First-principles data

According to rVV10, a neutral H interstitial in YHBr2 (R3m) (28-atom supercell, elemental reference states) has a defect formation energy of 2.6 eV.